DFT results

We ran r2SCAN on Ru3V (0001) in P63/mmc (6.3 Å slab) and found that its density of states within about 0.2 eV of the Fermi level is 1.159 states/eV per atom.
When CuHf4P (101) in P4/mcc (6.0 Å slab) is calculated with r2SCAN+SOC, the density of states within about 0.2 eV of the Fermi level is 0.968 states/eV per atom.
We ran r2SCAN on ordered Hf0.5Zr0.5Sb0.5As0.5 (11-20) in P-6m2 (3.9 Å slab) and found that its density of states within about 0.2 eV of the Fermi level is 0.538 states/eV per atom.
When a 2D sheet of VHf2S4Se2 in C2/m (2L) is calculated with optB86b-vdW, the density of states within about 0.2 eV of the Fermi level is 0.480 states/eV per atom, the spin polarisation near the Fermi level is 92.66 % and the largest spin moment on one atom is 1.086 μB.
When ZnPd4Sc2Y (11-20) in R-3m (11.4 Å slab) is calculated with r2SCAN+SOC, the density of states within about 0.2 eV of the Fermi level is 0.653 states/eV per atom.
When CuYSi (11-20) in P-6m2 (8.1 Å slab) is calculated with PBEsol, the density of states within about 0.2 eV of the Fermi level is 0.632 states/eV per atom.
We ran r2SCAN+D3(BJ) on IrMg3Ca2 (10-10) in P63/mmc (10.2 Å slab) and found that its density of states within about 0.2 eV of the Fermi level is 0.642 states/eV per atom.
When the (110) surface of Ta2WMo in P4/mmm (9.1 Å film) is calculated with WC, the density of states within about 0.2 eV of the Fermi level is 0.871 states/eV per atom.
We ran r2SCAN+D3(BJ) on ZnRhSr2 in R3m and found that its density of states within about 0.2 eV of the Fermi level is 0.711 states/eV per atom and its mean Fermi velocity is 4.263 10⁵ m/s.
When ZnCoZr (10-10) in P-62m (5.9 Å slab) is calculated with rVV10, the density of states within about 0.2 eV of the Fermi level is 0.895 states/eV per atom.
When Cu5AgNi2 (110) in Pmm2 (10.4 Å slab) is calculated with HSE06, the density of states within about 0.2 eV of the Fermi level is 0.305 states/eV per atom.
We ran r2SCAN on ZnPtIrZr (100) in I-4m2 (6.1 Å slab) and found that its density of states within about 0.2 eV of the Fermi level is 0.815 states/eV per atom.